Crystal, Theory, Remark, Result
I-42d AgGaTe2(103) on P63/mmc MoSe2(0001), r2SCAN+rVV10, -, work of separation 0.229 J/m²; shortest interatomic distance across the interface 2.87 Å; interface dipole 0.238 eV
ZrTe2(0001) on a TiW(111) [bcc (111)] substrate, r2SCAN+rVV10, -, work of separation 1.98 J/m²; shortest interatomic distance across the interface 2.79 Å; contact potential 1.49 eV
Au(111) on a hexagonal MoS2(0001) substrate, r2SCAN+rVV10, this method failed a lab check: work of separation, work of separation 0.611 J/m²
Mo5Si3(110) on a BaS(100) substrate, r2SCAN+rVV10, this method failed a lab check: work of separation, work of separation 1.24 J/m²
VIr3(100) on a MgIn2S4(100) substrate, r2SCAN+rVV10, this method failed a lab check: work of separation, work of separation 2.75 J/m²
I4/mmm Ba2ZrS4(001) on P63/mmc YCuO2(10-10), r2SCAN+rVV10, -, work of separation 0.587 J/m²; shortest interatomic distance across the interface 2.68 Å; interface dipole -0.653 eV
AuZn(100) on a WC(10-10) substrate, r2SCAN+rVV10, -, work of separation 2.82 J/m²; shortest interatomic distance across the interface 2.03 Å; contact potential -1.10 eV
Ba2SnO4(001) on a Sb2Se3(101) substrate, r2SCAN+rVV10, -, work of separation 0.263 J/m²; shortest interatomic distance across the interface 2.86 Å; interface dipole -0.872 eV
F-43m GaP(110) on F-43m LiZnP(110), r2SCAN+rVV10, -, work of separation 1.68 J/m²; shortest interatomic distance across the interface 2.41 Å; interface dipole 0.969 eV
"TiAl3(112) on an Au(110) substrate, coincidence cell 4", r2SCAN+rVV10, -, work of separation 2.79 J/m²; shortest interatomic distance across the interface 2.39 Å; contact potential -0.773 eV
LaCd(111) on an InSe(0001) (P-6m2) substrate, r2SCAN+rVV10, this method failed a lab check: work of separation, work of separation 2.04 J/m²
TlBr(110) on a RuSi(110) substrate, r2SCAN+rVV10, -, work of separation 0.780 J/m²; shortest interatomic distance across the interface 2.38 Å; interface dipole -0.983 eV
"Im-3m K(110) on Im-3m W(110), fit 2", r2SCAN+rVV10, -, work of separation 1.08 J/m²; shortest interatomic distance across the interface 3.35 Å; contact potential -2.62 eV
In(110) on an Ir4Si5(001) substrate, r2SCAN+rVV10, -, work of separation 2.28 J/m²; shortest interatomic distance across the interface 2.76 Å; contact potential -0.566 eV
Sb(0001) on a Sb2TeSe2(0001) substrate, r2SCAN+rVV10, this method failed a lab check: work of separation, work of separation 0.357 J/m²
"Ti3Ge(100) on a Bi(01-12) substrate, coincidence cell 2", r2SCAN+rVV10, -, work of separation 2.13 J/m²; shortest interatomic distance across the interface 2.81 Å; contact potential -0.660 eV
Pt2Si(101) on a LuPO4(100) substrate, r2SCAN+rVV10, this method failed a lab check: work of separation, work of separation 0.728 J/m²
RuSe2(100) on a SrS(100) substrate, r2SCAN+rVV10, -, work of separation 0.714 J/m²; shortest interatomic distance across the interface 3.02 Å; interface dipole 1.13 eV
Pt6Si5(001) on a Pd(111) substrate, r2SCAN+rVV10, -, work of separation 4.45 J/m²; shortest interatomic distance across the interface 2.21 Å; contact potential -0.232 eV
tetragonal MoO2(101) on an InGaO3(0001) substrate, r2SCAN+rVV10, this method failed a lab check: work of separation, work of separation 1.74 J/m²
Im-3m Ta(100) on Cmcm CaSO4(010), r2SCAN+rVV10, this method failed a lab check: work of separation, work of separation 0.502 J/m²
"In(101) on a BiTi8O7(010) substrate, coincidence cell 2", r2SCAN+rVV10, -, work of separation 1.10 J/m²; shortest interatomic distance across the interface 2.98 Å; contact potential 0.922 eV
"Fm-3m NbN(100) on Ia-3 AgSbF6(100), fit 2", r2SCAN+rVV10, this method failed a lab check: work of separation, work of separation 2.15 J/m²
"CaTiO3(010) on a Si(100) substrate, coincidence cell 2", r2SCAN+rVV10, -, work of separation 1.69 J/m²; shortest interatomic distance across the interface 1.68 Å; interface dipole -2.70 eV
FeRh(100) on a CaO(100) substrate, r2SCAN+rVV10, this method failed a lab check: work of separation, work of separation 1.10 J/m²
P21/c Pt5Se4(001) on P-3m1 TiSe2(0001), r2SCAN+rVV10, -, work of separation 0.491 J/m²; shortest interatomic distance across the interface 2.68 Å; contact potential -0.168 eV
CsF(110) on a CuInSe2(110) substrate, r2SCAN+rVV10, -, work of separation 0.612 J/m²; shortest interatomic distance across the interface 2.11 Å; interface dipole -2.28 eV
Te2O5(100) on a BaAgP(0001) substrate, r2SCAN+rVV10, -, work of separation 1.98 J/m²; shortest interatomic distance across the interface 2.41 Å; interface dipole 6.59 eV
Fm-3m Cs2SnCl6(110) on Fm-3m PbSe(110), r2SCAN+rVV10, -, work of separation 0.169 J/m²; shortest interatomic distance across the interface 3.31 Å; interface dipole -0.0676 eV
"Ti5Si3(10-10) on a bcc W(110) substrate, coincidence cell 2", r2SCAN+rVV10, -, work of separation 4.85 J/m²; shortest interatomic distance across the interface 2.47 Å; contact potential -1.28 eV
"YbHg(110) on a Cu(100) substrate, coincidence cell 4", r2SCAN+rVV10, -, work of separation 2.45 J/m²; shortest interatomic distance across the interface 2.65 Å; contact potential -1.21 eV
Ru4Si3(001) on a NbIr3(100) substrate, r2SCAN+rVV10, -, work of separation 4.99 J/m²; shortest interatomic distance across the interface 2.26 Å; contact potential -0.541 eV